adsorbate-free W (110) facet, C atom (in C5H13O2Si; bonded to 2 H and 2 C) of reacted Si(nPr)(OMe)3 (split into C5H13O2Si (on W) and CH3O (on W)), coverage = 0.67/nm2 by r²SCAN ΔSCF on r²SCAN+rVV10 geometries (remark: not checked against measurements; other products may be lower) -> initial-state part of the C 1s shift (relative to C bonded to 2 H and 2 C in gaseous Si(nPr)(OMe)3, after adding the adsorbate-free surface's work function) 0.89 eV
reaction RuH2(PF3)4* → RuH2(PF3)3* + PF3* on Al-terminated RuAl(100) precovered with 1.9 CH3CH(CH2)CH3 per nm², slab cell with a surface area of 1.61 nm² by harmonic transition-state theory on RPBE//rev-vdW-DF2 (remark: any barrier to entering the layer is left out; may be too fast, as any rise to the separated fragments isn't counted; further bonds break past the saddle) -> log10 of the reactive sticking coefficient at 300 °C, neglecting site blocking by the layer -16.6
polar orthorhombic (Pca21) ZrO2 with Sr on 3.12% of the cation sites and Nb on 6.25% of the cation sites, stress-free, one quasi-random Zr29Nb2SrO64 cell by HSE06 hybrid DFT (remark: not checked against measurements) -> cell length a 5.280 Å, b-axis lattice parameter 5.062 Å, c-axis lattice constant 5.093 Å
bare Cu2O (111) substrate, surface Cu atom (bonded to O; 2.8 Å below the adsorbate-free surface's top heavy atom) beside reacted Si2Cl6 (split into Cl4Si2 (on Cu and O) and 2 × Cl (on Cu)), coverage = 0.81/nm2 by r²SCAN+rVV10 (remark: another termination may be more stable; the surface is metastable, as it has a lower form; other products may be lower) -> Cu–O bond length 1.97 Å
Si(100)-(2×1), with one H on each dimer atom, reaction Si-H* + Zr(NMe2)4 → Si-NMe2* + ZrH(NMe2)3 (ligand's swap with surface hydrogen), 1.18 nm² cell by HSE06-D3(BJ)//r²SCAN+rVV10 (remark: not checked against measurements) -> binding energy of the reactant to the surface (negative if bound) -0.82 eV, final-state energy with the by-product desorbed, referenced to the isolated reactants 0.36 eV, relative energy of the adsorbed product state before desorption (separated reactants = 0) -0.80 eV, gaseous product desorption energy 1.17 eV
amorphous indium gallium zinc oxide with an atomic ratio of In:Ga:Zn = 3:2:1, Zn atom (neighbours O at 2.00, 2.05, 2.06 and 2.07 Å; H at 1.71 Å; nearest metal In at 3.08 Å; 1.71 Å from the defect) at an O vacancy with one H 2.9 Å away (charge -1; as H on metal; the missing O was bonded to 1 In, 1 Ga and 2 Zn; the metals nearest to the vacant site are Ga at 1.7 Å, In at 1.9 Å, Zn at 2.2 Å, Zn at 2.3 Å and In at 3.6 Å) by r2SCAN meta-GGA (remark: such values missed their lab check; a learned potential made the glass; it may ionize in a larger cell; metals trap two of the electrons, and in HSE06 such forms are almost never as stable as charge +1) -> electric quadrupole interaction constant C_Q(⁶⁷Zn) 17.4 MHz, asymmetry η_Q of the quadrupole coupling tensor 0.44
bare Al(111), surface Al atom (bonded to 9 Al, and to Co of the adsorbate; 0.1 Å above the adsorbate-free surface's top heavy atom) beside the adsorbed product of the step CoCp2 → Co(C5H5)* + C5H5*, coverage 0.91 per nm² by PBEsol ΔSCF on r²SCAN+rVV10 geometries (remark: its lab check passed, but had no case like this; the product may have lower forms) -> Al 2p3/2 binding energy (referenced to the Fermi level, calibrated to one measured line) 72.86 eV, Al 2p3/2 core-level shift with respect to the substrate line 0.21 eV
formation of WBr4 and GeH3Br from WBr5 and GeH3 via gas-phase abstraction by ωB97X-D3(BJ) -> Hirshfeld partial charge on the W atom of the first product 0.36 e, Ge–Br internuclear separation for the new bond in the second-listed product 2.30 Å, Mayer bond order of the new Ge-Br bond in the second product 1.01, Hirshfeld charge at the Ge center of the second product 0.30 e
β-Si3N4(0001) with 6.0 NH2/nm² and 6.0 NH/nm², band of the less bonded N-H stretch of hydrogen-bonded NH2 bonded to Hf and Si (one mode per cell) at the reacting site after the step N-HfCl3* + NH3 → N-HfCl2(NH2)* + HCl (earlier: HfCl4 binds at N-H and loses Cl as HCl), 1.5 nm² per periodic cell by r²SCAN+rVV10 (remark: not checked against measurements; the product may have lower forms) -> out-of-plane IR intensity per cell 10 km/mol
amorphous indium gallium zinc oxide with an atomic ratio of In:Ga:Zn = 1:4:1, Ga atom (bonded to 4 O at 1.80 to 1.89 Å), no defects, quench #5 by r²SCAN with semicore states (remark: such values missed their lab check; a learned potential made the glass; the sign means little, as η is near 1) -> ⁷¹Ga NMR quadrupolar coupling parameter C_Q 21.4 MHz
Si–N bond cleavage in the silicon nitride cluster model Si(OH)2F-NHSiH3 by F⁻ with NH4⁺ in aqueous solution, associative route in 1 M pre-associated etchant with 3 extra explicit solvent waters by ωB97M-V/C-PCM//B3LYP-D4 (remark: this method missed its lab check) -> free energy of the pre-reaction complex with respect to the isolated reactants at 25 °C 8.2 kJ/mol, Gibbs free energy of the first transition state (Si-F bond formation) relative to the separated reactants at 25 °C 25.1 kJ/mol, G(first intermediate, adduct) − G(separated reactants) at 25 °C 2.3 kJ/mol, ΔG of TS2 vs. separated reactants (H transfer, 25 °C) 26.4 kJ/mol, free energy of intermediate 2 (an adduct) with respect to the isolated reactants at 25 °C 8.2 kJ/mol, Gibbs energy of the third activated complex (breaking of the Si-N bond and transfer of H) minus that of the separated reactants at 25 °C 7.8 kJ/mol
InGaZnO4 (amorphous, surface OH: 6.9 nm⁻²), band of the Hf-O stretch of OH bonded to Hf and In (one mode per cell) at the reacting site before the step O-HfCl3* + H2O → O-HfCl2(OH)* + HCl (earlier: HfCl4 binds at O-H and loses Cl as HCl), 1.2 nm² per periodic cell by rev-vdW-DF2 (remark: not checked against measurements; one small patch, and a learned potential made the glass; other bonds also changed, which the equation doesn't show) -> out-of-plane IR intensity per cell 1.4 km/mol
AlN (P63mc) at a doping level of 1.3×10²¹ cm⁻³ (2.78% substitution of Al by Y), neutral dopants in a periodic supercell, undoped r2SCAN lattice parameters, without SOC by TASK on r²SCAN geometries (remark: not checked against measurements) -> mean height above the valence-band top of the Y d level resonant with the conduction band 6.72 eV, lower edge of the Y d level in the conduction band relative to the VBM 6.30 eV, energy above the valence band edge of the top of the Y d level in the conduction band 7.37 eV, proportion of states occupied in the conduction-band Y d level 0.0 %, projection of the conduction-band Y d level onto the Y atom 49 %
orthorhombic strontium bismuth tantalum oxide in Cmc2_1, substitutional Au on the Bi site (AuBi) by r²SCAN with HSE06 band edges (remark: such peaks were too low in GaN) -> photoluminescence peak energy for radiative recombination of a valence-band hole with the defect in charge state -2 0.97 eV
Al(CH3CH(CH2)CH3)Cl2* → AlCl2* + CH3CH(CH2)CH3* on the Al-terminated Ni2Al3(10-11) surface by optB88-vdW//rev-vdW-DF2 (remark: the same calculation in rev-vdW-DF2 missed its lab check) -> activation energy (E_a) relative to the adsorbed reactant state 1.10 eV, transition-state level on the energy profile, with the gas-phase reactant as zero -1.53 eV
dititanium nitride (Ti2N) in P4_2/mnm, Bi dissolved, Δμ_i ≤ 0 and vacancy E_f ≥ 0 as the only bounds on the rich limits, no limits from other compounds by r2SCAN meta-GGA (remark: this method missed its lab check; this route is in doubt) -> equilibrium E_a for Ti-vacancy-assisted diffusion from the ground-state site, Ti-rich 4.10 eV, activation energy for Ti-vacancy-mediated diffusion at equilibrium under N-rich conditions, referenced to the most stable site 1.90 eV